Simulation summary

Within r2SCAN, a Ga atom (with a share of the trapped electrons; neighbours O at 1.87, 1.91 and 1.94 Å; nearest metal Ga at 2.47 Å; 1.45 Å from the defect) at an O vacancy (charge 0; the missing O was bonded to 3 Ga; nearest metals Ga at 1.4 Å, Ga at 1.7 Å, Ga at 2.1 Å, Ga at 3.1 Å and Ga at 3.6 Å) in amorphous In-Ga oxide (In:Ga = 1:5) (remark: not checked against measurements; a learned potential made the glass; with the core hole its sign may differ) is found to have an initial-state Ga 1s binding-energy shift (relative to its element's mean in the defect-free film) of 0.41 eV and an initial-state Ga 1s binding-energy shift (relative to the same atom without the defect) of 0.28 eV.
Within r2SCAN, a Ga atom (bonded to 4 O; 3.51 Å from the defect) at an O vacancy with one H 2.2 Å away (charge -1; as H on metal; the missing O was bonded to 2 Ga and 1 Zn; the metals nearest to the vacant site are Ga at 1.4 Å, Ga at 1.6 Å, Zn at 2.4 Å, Ga at 2.7 Å and Zn at 3.1 Å) in amorphous oxide of Ga and Zn in the atomic ratio 5:1 (remark: not checked against measurements; a learned potential made the glass; metals trap two of the electrons; without the cell's charged background, about 0.2 eV higher per unit of positive charge; with the core hole its sign may differ) is found to have an initial-state Ga 1s binding-energy shift (relative to its element's mean in the defect-free film) of -0.05 eV and an initial-state Ga 1s binding-energy shift (relative to the same atom without the defect) of -0.16 eV.
A Ga atom (bonded to 5 O; 2.71 Å from the defect) at interstitial H (charge -1; as a hydroxyl; nearest metals Ga at 2.4 Å, Ga at 2.7 Å, Ga at 2.7 Å, In at 2.7 Å and In at 2.8 Å) in amorphous In-Ga-Zn oxide (In:Ga:Zn = 1:3:2) was studied in r2SCAN (remark: not checked against measurements; a learned potential made the glass; metals trap two of the electrons, and in HSE06 such forms are almost never as stable as charge +1; without the cell's charged background, about 0.2 eV higher per unit of positive charge; with the core hole its sign may differ), where its initial-state Ga 1s binding-energy shift (relative to its element's mean in the defect-free film) equals 0.15 eV and its initial-state Ga 1s binding-energy shift (relative to the same atom without the defect) equals 0.15 eV.
A Ga atom (bonded to 4 O; 3.53 Å from the defect) at an O vacancy with one H 2.0 Å away (charge -1; as H on metal; the missing O was bonded to 2 Ga and 2 Zn; the metals nearest to the vacant site are Ga at 1.5 Å, Zn at 1.6 Å, Ga at 2.0 Å, Zn at 2.7 Å and Zn at 2.8 Å) in amorphous oxide of Ga and Zn in the atomic ratio 2:1 was studied in r2SCAN (remark: not checked against measurements; a learned potential made the glass; metals trap two of the electrons; without the cell's charged background, about 0.2 eV higher per unit of positive charge; with the core hole its sign may differ), where its initial-state Ga 1s binding-energy shift (relative to its element's mean in the defect-free film) equals -0.10 eV and its initial-state Ga 1s binding-energy shift (relative to the same atom without the defect) equals -0.02 eV.
A Ga atom (bonded to 5 O; 3.95 Å from the defect) at an O vacancy (charge 0; the missing O was bonded to 1 In, 1 Ga and 1 Zn; nearest metals In at 1.8 Å, Ga at 2.0 Å, Zn at 2.2 Å, In at 3.3 Å and In at 3.5 Å) in a-InGaZnO (In:Ga:Zn = 2:3:1) was studied in r2SCAN (remark: not checked against measurements; a learned potential made the glass; includes a lasting rearrangement of the glass; with the core hole its sign may differ), where its initial-state Ga 1s binding-energy shift (relative to its element's mean in the defect-free film) equals 0.36 eV and its initial-state Ga 1s binding-energy shift (relative to the same atom without the defect) equals -0.04 eV.
Within r2SCAN, a Ga atom (bonded to 4 O; 3.60 Å from the defect) at interstitial H (charge -1; as H on metal; nearest metals Ga at 1.6 Å, Zn at 2.7 Å, Ga at 3.1 Å, Ga at 3.2 Å and Zn at 3.3 Å) in a-InGaZnO (In:Ga:Zn = 1:4:1) (remark: not checked against measurements; a learned potential made the glass; usually not the lowest form at this charge; without the cell's charged background, about 0.2 eV higher per unit of positive charge; with the core hole its sign may differ) is found to have an initial-state Ga 1s binding-energy shift (relative to its element's mean in the defect-free film) of -0.02 eV and an initial-state Ga 1s binding-energy shift (relative to the same atom without the defect) of 0.02 eV.
Within r2SCAN, a Ga atom (bonded to 4 O; 3.47 Å from the defect) at an O vacancy with one H 2.2 Å away (charge -1; as H on metal; the missing O was bonded to 4 In; the metals nearest to the vacant site are In at 1.8 Å, In at 2.0 Å, In at 2.4 Å, In at 2.6 Å and In at 3.7 Å) in amorphous In-Ga-Zn oxide (In:Ga:Zn = 3:1:1) (remark: not checked against measurements; a learned potential made the glass; it may ionize in a larger cell; metals trap two of the electrons, and in HSE06 such forms are almost never as stable as charge +1; without the cell's charged background, about 0.2 eV higher per unit of positive charge; with the core hole its sign may differ) is found to have an initial-state Ga 1s binding-energy shift (relative to its element's mean in the defect-free film) of -0.09 eV and an initial-state Ga 1s binding-energy shift (relative to the same atom without the defect) of -0.05 eV.
Within r2SCAN, a Ga atom (bonded to 4 O; 3.50 Å from the defect) at interstitial H (charge -1; as H on metal; nearest metals Ga at 1.6 Å, Ga at 2.7 Å, Ga at 2.9 Å, Zn at 3.2 Å and Zn at 3.4 Å) in a-InGaZnO (In:Ga:Zn = 1:2:1) (remark: not checked against measurements; a learned potential made the glass; usually not the lowest form at this charge; without the cell's charged background, about 0.2 eV higher per unit of positive charge; with the core hole its sign may differ) is found to have an initial-state Ga 1s binding-energy shift (relative to its element's mean in the defect-free film) of -0.01 eV and an initial-state Ga 1s binding-energy shift (relative to the same atom without the defect) of -0.11 eV.
Within r2SCAN, a Ga atom (bonded to 4 O; 3.51 Å from the defect) at an O vacancy (charge +2; the missing O was bonded to 2 Ga and 1 Zn; nearest metals Ga at 2.0 Å, Ga at 2.4 Å, Zn at 2.7 Å, Ga at 3.5 Å and Ga at 3.7 Å) in amorphous oxide of Ga and Zn in the atomic ratio 1:1 (remark: not checked against measurements; a learned potential made the glass; without the cell's charged background, about 0.2 eV higher per unit of positive charge; with the core hole its sign may differ) is found to have an initial-state Ga 1s binding-energy shift (relative to its element's mean in the defect-free film) of 0.07 eV and an initial-state Ga 1s binding-energy shift (relative to the same atom without the defect) of 0.22 eV.
Within r2SCAN, a Ga atom (bonded to 4 O; 3.06 Å from the defect) at an O vacancy holding two H (charge 0; as two H on metals; the missing O was bonded to 1 In and 2 Ga; nearest metals Ga at 2.0 Å, Ga at 2.2 Å, In at 2.3 Å, Ga at 2.8 Å and Ga at 3.5 Å) in amorphous In-Ga oxide (In:Ga = 1:2) (remark: not checked against measurements; a learned potential made the glass; with the core hole its sign may differ) is found to have an initial-state Ga 1s binding-energy shift (relative to its element's mean in the defect-free film) of 0.11 eV and an initial-state Ga 1s binding-energy shift (relative to the same atom without the defect) of -0.07 eV.
Within r2SCAN, a Ga atom (neighbours O at 1.85, 1.86, 1.92 and 1.96 Å; nearest metal Ga at 3.03 Å; 3.26 Å from the defect) at interstitial H (charge +1; as a hydroxyl; nearest metals Ga at 2.4 Å, Ga at 2.5 Å, Ga at 2.8 Å, Ga at 3.0 Å and Ga at 3.1 Å) in Ga2O3 in the amorphous phase (remark: not checked against measurements; a learned potential made the glass; includes a lasting rearrangement of the glass; without the cell's charged background, about 0.2 eV higher per unit of positive charge; with the core hole its sign may differ) is found to have an initial-state Ga 1s binding-energy shift (relative to its element's mean in the defect-free film) of 0.37 eV and an initial-state Ga 1s binding-energy shift (relative to the same atom without the defect) of 0.44 eV.
A Ga atom (bonded to 5 O; 3.87 Å from the defect) at an O vacancy with one H 2.5 Å away (charge -1; as H on metal; the missing O was bonded to 2 In and 2 Zn; the metals nearest to the vacant site are In at 1.7 Å, Zn at 1.8 Å, In at 2.1 Å, Zn at 2.3 Å and Ga at 3.4 Å) in low-density a-InGaZnO4 (ρ = 5.24 g/cm³) was studied in r2SCAN (remark: not checked against measurements; a learned potential made the glass; it may ionize in a larger cell; metals trap two of the electrons, and in HSE06 such forms are almost never as stable as charge +1; without the cell's charged background, about 0.2 eV higher per unit of positive charge; with the core hole its sign may differ), where its initial-state Ga 1s binding-energy shift (relative to its element's mean in the defect-free film) equals -0.15 eV and its initial-state Ga 1s binding-energy shift (relative to the same atom without the defect) equals -0.03 eV.
A Ga atom (bonded to 4 O; 2.65 Å from the defect) at an O vacancy (charge +2; the missing O was bonded to 1 In, 2 Ga and 1 Zn; nearest metals In at 2.3 Å, Zn at 2.4 Å, Ga at 2.6 Å, Ga at 2.7 Å and Ga at 3.1 Å) in a-InGaZnO (In:Ga:Zn = 3:2:1) was studied in r2SCAN (remark: not checked against measurements; a learned potential made the glass; without the cell's charged background, about 0.2 eV higher per unit of positive charge; with the core hole its sign may differ), where its initial-state Ga 1s binding-energy shift (relative to its element's mean in the defect-free film) equals 0.32 eV and its initial-state Ga 1s binding-energy shift (relative to the same atom without the defect) equals 0.27 eV.
A Ga atom (bonded to 5 O; 2.96 Å from the defect) at interstitial H (charge -1; as H on metal; nearest metals Ga at 1.6 Å, In at 2.6 Å, Ga at 2.7 Å, Zn at 2.7 Å and Ga at 2.8 Å) in amorphous In-Ga-Zn oxide (In:Ga:Zn = 2:1:1) was studied in r2SCAN (remark: not checked against measurements; a learned potential made the glass; usually not the lowest form at this charge; without the cell's charged background, about 0.2 eV higher per unit of positive charge; with the core hole its sign may differ), where its initial-state Ga 1s binding-energy shift (relative to its element's mean in the defect-free film) equals -0.04 eV and its initial-state Ga 1s binding-energy shift (relative to the same atom without the defect) equals -0.13 eV.
Within r2SCAN, a Ga atom (with a share of the trapped electrons; neighbours O at 1.85, 1.87 and 1.96 Å; nearest metal In at 2.70 Å; 1.87 Å from the defect) at an O vacancy holding one H (charge -1; as H on metal; the missing O was bonded to 3 In and 1 Ga; nearest metals In at 1.8 Å, Ga at 1.9 Å, In at 2.4 Å, In at 2.8 Å and In at 3.4 Å) in a-InGaZnO (In:Ga:Zn = 10:1:1) (remark: not checked against measurements; a learned potential made the glass; it may ionize in a larger cell; metals trap two of the electrons, and in HSE06 such forms are almost never as stable as charge +1; without the cell's charged background, about 0.2 eV higher per unit of positive charge; with the core hole its sign may differ) is found to have an initial-state Ga 1s binding-energy shift (relative to its element's mean in the defect-free film) of -0.01 eV and an initial-state Ga 1s binding-energy shift (relative to the same atom without the defect) of -0.06 eV.
Within r2SCAN, a Ga atom (bonded to 4 O; 2.97 Å from the defect) at interstitial H (charge -1; as a hydroxyl; nearest metals Zn at 2.4 Å, Zn at 2.5 Å, Ga at 2.5 Å, In at 2.8 Å and Ga at 3.0 Å) in a-InGaZnO (In:Ga:Zn = 2:1:3) (remark: not checked against measurements; a learned potential made the glass; metals trap two of the electrons, and in HSE06 such forms are almost never as stable as charge +1; includes a lasting rearrangement of the glass; without the cell's charged background, about 0.2 eV higher per unit of positive charge; with the core hole its sign may differ) is found to have an initial-state Ga 1s binding-energy shift (relative to its element's mean in the defect-free film) of -0.09 eV and an initial-state Ga 1s binding-energy shift (relative to the same atom without the defect) of -0.26 eV.